When molybdenum at the vanadium position (Mo_V) (next to 1 Rh and 13 V) in V₇Rh [I4/mmm, No. 139] (substituted fraction x = 1/28) is calculated with DFT-HSE06 (remark: doubtful: it includes the strain energy of another functional's geometry), the substitutional energy is -0.09 eV.
When ordered Hg₀.₄Zn₀.₆Se [Imm2, No. 44] is calculated with SevenNet-0 (machine-learned potential), the bulk elastic modulus is 49 GPa.
We ran DFT-HSE06 on the (101) surface plane of AgSn₄ [P4/nbm, No. 125] (thickness t = 4.4 Å) and found that its work function φ is 4.23 eV.
We ran DFT-PBEsol on Ti₂Bi [I4/mmm, No. 139] and found that its average DOS within approximately ±0.2 eV of the Fermi level is 1.217 states/eV per atom.
When the (100) surface plane of CaAg₂SnS₄ [I4̄2m, No. 121] (thickness t = 15.3 Å) is calculated with optB88-vdW, the EA is 4.60 eV.
We ran MS-B86bl on a neutral Al interstitial in Al3N2As [P3m1] (48-atom cell) and found that its average DOS within approximately ±0.4 eV of the Fermi level is 0.124 states/eV per atom.
When the (100) surface plane of MgSn₂ [C2/m, No. 12] (thickness t = 9.5 Å) is calculated with DFT-PBEsol, the surface energy is 0.56 J m⁻².
We ran DFT-PBEsol on a neutral Ir-on-Mg antisite (next to 2 Ir and 7 Mg) in Mg6Ir [Cmcm] (42-atom cell) and found that its average DOS within approximately ±0.4 eV of the Fermi level is 0.462 states/eV per atom.
We ran DFT-PBEsol on the (110) surface plane of L21 HoCu₂In (thickness t = 4.6 Å) (remark: doubtful) and found that its average DOS within approximately ±0.2 eV of the Fermi level is 1.513 states/eV per atom and its DOS spin polarization near E_F is -68.94 %.
When barium at the titanium position (Ba_Ti) in Ti₂InN MAX phase (substituted fraction x = 1/16) is calculated with DFT-HSE06, the average DOS within approximately ±0.4 eV of the Fermi level is 0.392 states/eV per atom.
When arsenic at the selenium position (As_Se) (next to 4 Cd) in Cd₃Hg₃S₄Se₂ [P3m1, No. 156] (substituted fraction x = 1/6) is calculated with DFT-r2SCAN (remark: doubtful: the moment doesn't fit the electron count, so bands are partly filled on this k-mesh), the total spin moment m_s of the cell is 0.556 μ_B and the maximum local spin moment is 0.110 μ_B.
We ran DFT-r2SCAN on a neutral Se-on-S antisite (site 2 of 4) in Pt5S4Se5Te [P3m1] (45-atom cell) and found that its average DOS within approximately ±0.4 eV of the Fermi level is 0.233 states/eV per atom.
We ran DFT-r2SCAN on Pd substituting for Ru in SrRu2GeP [I4mm] (1 in 10) and found that its substitutional energy is -0.25 eV.
We ran MS1 on the (0001) surface plane of Ta₂W₃Mo₂ [R3̄m, No. 166] (thickness t = 12.9 Å) and found that its calculated E_g is 0.00 eV.
We ran DFT (LDA) on the (010) surface plane of ScNiGe [Pnma, No. 62] (thickness t = 8.1 Å) and found that its work function φ is 4.01 eV.
In the lab, bulk CdO (Fm-3m) shows a smallest direct gap of 2.35 eV (295 K). We ran DFT-PBEsol on the (100) surface plane of cadmium monoxide (CdO) [I4/mcm, No. 140] (thickness t = 7.6 Å) and found that its calculated minimum direct energy gap is 1.137 eV.
When the (001) surface plane of Pt₅Ni₄ [C2/m, No. 12] (thickness t = 15.1 Å) is calculated with DFT-PBEsol, the surface energy is 2.29 J m⁻².
When the (010) surface plane of LaFe₂C₂ [Fddd, No. 70] (thickness t = 4.3 Å) is calculated with optB88-vdW (remark: doubtful: it includes the strain energy of another functional's geometry), the surface energy is 1.48 J m⁻².
We ran r2SCAN+rVV10 on a neutral Ni vacancy in WPt2Ni2 [C2/m] (30-atom cell) and found that its average DOS within approximately ±0.4 eV of the Fermi level is 0.788 states/eV per atom.
When the (10-10) surface of VGaO3 [P63/mmc] (8.2 Å film) is calculated with DFT-r2SCAN (remark: doubtful), the surface energy is 1.28 J m⁻².
We ran LAK on mercury at the aluminum position (Hg_Al) in LiAlSi₂O₆ [C222, No. 21] (substituted fraction x = 1/4) (remark: doubtful: it includes the strain energy of another functional's geometry) and found that its substitutional energy is 10.32 eV.
We ran DFT-HSE06 on the (110) surface plane of TiTa₂NbC₄ [P4/mmm, No. 123] (thickness t = 6.6 Å) and found that its work function φ is 3.42 eV.
When hafnium at the tantalum position (Hf_Ta) in TiTa₂Ge₃Si₃ [C2, No. 5] (with 16.7% hafnium) is calculated with DFT-r2SCAN, the average DOS within approximately ±0.4 eV of the Fermi level is 0.255 states/eV per atom.
We ran DFT-r2SCAN on CaYSeS [R3m, No. 160] and found that its volume per atom is 23.3 Å^3/atom.
We ran DFT-PBEsol on the (112̄0) surface plane of Sr₂NiCuP₂ [P6̄m2, No. 187] (thickness t = 9.9 Å) and found that its surface energy is 1.13 J m⁻².
When Mg₄La₅Al [P4/mmm, No. 123] is calculated with BEEF-vdW (remark: doubtful: it includes the strain energy of another functional's geometry), the formation enthalpy is -0.17 eV atom⁻¹.
When Zr3TaC2N2 [R-3m] is calculated with r2SCAN+SOC, the average DOS within approximately ±0.4 eV of the Fermi level is 0.290 states/eV per atom.
We ran AM05 on Mg2Au4Sn [C2/m] and found that its average DOS within approximately ±0.4 eV of the Fermi level is 0.305 states/eV per atom.
When a neutral magnesium antisite on the copper site (Mg_Cu) in Ba₄Mg₂RhCu [P6̄m2, No. 187] (calculated in a cell of 32 atoms) is calculated with DFT-r2SCAN, the average DOS within approximately ±0.4 eV of the Fermi level is 0.937 states/eV per atom.
We ran r2SCAN+SOC on In₅Se₈ [I4̄m2, No. 119] (remark: doubtful: the cells may differ in a second way, such as a distortion that only some of them made, so their differences needn't come from the stated change) and found that its average DOS within approximately ±0.4 eV of the Fermi level is 0.596 states/eV per atom.
We ran DFT-r2SCAN on Pd₂CuAl [I4/mmm, No. 139] and found that its average DOS within approximately ±0.4 eV of the Fermi level is 0.240 states/eV per atom.
We ran DFT-r2SCAN on aluminum at the zinc position (Al_Zn) (next to 3 S and 1 Te) in Zn₃S₂Te [R3m, No. 160] (substituted fraction x = 1/12) and found that its a-axis length is 4.023 Å, its c-axis length is 29.29 Å, its average distance from the dopant site to its 4 nearest neighbors is 2.431 Å and its ΔV_atom/V_atom is 1.603 %.